DFT results

Ba2AuIn (space group P21/m) | DFT (r2SCAN) | mean net atomic charge of Ba from Bader analysis 1.15 e | mean net atomic charge of Au from Bader analysis -1.35 e | mean net atomic charge of In from Bader analysis -0.94 e
Y5Pd2Bi (space group I4/mcm) | DFT (r2SCAN) | Fermi-level DOS projected onto Y 4d orbitals (per eV per Y atom) 0.88 | Fermi-level DOS projected onto Pd 4d orbitals (per eV per Pd atom) 0.11 | Fermi-level DOS projected onto Bi 6s orbitals (per eV per Bi atom) 0.018 | Fermi-level DOS projected onto Bi 6p orbitals (per eV per Bi atom) 0.11
β-Al2TiO5 (space group Cmcm) | GW (G0W0 from r2SCAN) | calculated electronic band gap 5.73 eV
CaNi4Si6 (space group I-42m) | DFT (r2SCAN) | reflectivity (450 nm) 55 % | reflectivity (550 nm) 52 % | reflectivity (633 nm) 42 % | reflectivity (650 nm) 42 %
Hf5Si3N (space group P63/mcm) | DFT (r2SCAN) | Fermi-level DOS projected onto Hf 5d orbitals (per eV per Hf atom) 0.45 | Fermi-level DOS projected onto Si 3p orbitals (per eV per Si atom) 0.080 | Fermi-level DOS projected onto N 2p orbitals (per eV per N atom) 0.062
Li3Sc3RhO8 (space group R-3m) | DFT (r2SCAN) | ab-plane hole mass 2.8 mₑ
La2ON (space group R-3m) | DFT (r2SCAN) | imaginary part of the interband dielectric function at 0.5 eV 0.95 | imaginary part of the interband dielectric function at 0.75 eV 1.0 | imaginary part of the interband dielectric function at 1 eV 0.63 | imaginary part of the interband dielectric function at 1.25 eV 0.34 | imaginary part of the interband dielectric function at 1.5 eV 0.18 | imaginary part of the interband dielectric function at 2 eV 0.06
Ho2O2(SO4) (space group C2/c) | DFT (r2SCAN) | EFG Vzz (S) 1.13 ×10²¹ V/m² | ηQ(S) 0.22 | magnitude of CQ(S) 1.90 MHz | highest nuclear quadrupole resonance frequency of sulfur 0.956 MHz
TaGe (space group Immm) | DFT (r2SCAN) | Fermi-level DOS projected onto Ta 5d orbitals (per eV per Ta atom) 0.36 | Fermi-level DOS projected onto Ge 4s orbitals (per eV per Ge atom) 0.004 | Fermi-level DOS projected onto Ge 4p orbitals (per eV per Ge atom) 0.046
PbCu4(AsO4)3 (space group P-1) | DFT (r2SCAN) | elastic stiffness C45 -6.5 GPa | elastic stiffness C46 -0.1 GPa | elastic stiffness C56 0.7 GPa
V12Co3Ni (space group Pmmm) | DFT (r2SCAN) | magnetic moment 0.00 μB per atom
InSbTe3 (space group Pnma) | r2SCAN+rVV10 | average Bader volume per In atom 22.7 Å^3 | average Bader volume per Sb atom 29.3 Å^3 | average Bader volume per Te atom 40.8 Å^3
Pd2CuAu4 (space group C2/m) | DFT (r2SCAN) | ħω_p 6.33 eV | vF,rms 9.53 ×10⁵ m/s | ρ·λ 12.0 ×10⁻¹⁶ Ω m² | lowest free-carrier plasma energy 5.60 eV | maximum Drude plasma frequency 6.69 eV | ρλ along the most favorable axis 10.9 ×10⁻¹⁶ Ω m²
RbCO2N4 (space group C2/c) | DFT (r2SCAN) | nearest-neighbour O–N distance 1.25 Å | smallest nitrogen–nitrogen separation d_min 1.31 Å | nearest-neighbour C–N distance 1.35 Å | nearest-neighbour Rb–O distance 2.85 Å
SrRh2Sn2 (space group P4/nmm) | DFT (r2SCAN) | hyperbolic window width 0.00 eV | mean interband ε″ (800–2500 nm) 43
AgBi2Se3F (space group P21/m) | DFT (r2SCAN) | formation enthalpy -0.73 eV/atom
Sc3Ru3GeAs2 (space group P-62m) | DFT (r2SCAN) | ρλ figure of merit along the worst transport axis 144 ×10⁻¹⁶ Ω m²
CaGd4ON4 (space group I4/m), 155Gd Mössbauer spectrum | DFT (r2SCAN) | Gd Mössbauer isomer shift with respect to a source in SmPd3 0.43 mm/s | eQV_zz(Gd) 5.17 mm/s | EFG Vzz (Gd) 11.7 ×10²¹ V/m² | ηQ(Gd) 0.36
Y3In5 (space group Cmmm) | DFT (r2SCAN) | average volume per atom 25.6 Å3/atom
Hf2ZrGeO8 (space group I-42m) | DFT (r2SCAN) | VB1–VB2 splitting 0.00 eV
NdGeBO5 (space group P21/c) | DFT (r2SCAN) (remark: 4f levels left out) | pressure derivative of the band gap 55.5 meV/GPa | calculated volume deformation potential of the band gap aV -7.63 eV | calculated V(∂Eg^dir/∂V) -7.92 eV | hydrostatic bulk modulus 137 GPa
CaCuAgIn (space group F-43m) | DFT (r2SCAN) | bulk elastic modulus 65 GPa
CdCrO4 (space group Cmcm) | DFT (r2SCAN) | elastic stiffness C11 154 GPa | elastic stiffness C12 43.8 GPa | elastic stiffness C13 65.6 GPa | elastic stiffness C22 67.9 GPa | elastic stiffness C23 29.2 GPa | elastic stiffness C33 87.6 GPa
Ba4TeI4 (space group C2/m) | r2SCAN+rVV10 | average Bader volume per Ba atom 31.0 Å^3 | average Bader volume per Te atom 54.4 Å^3 | average Bader volume per I atom 55.5 Å^3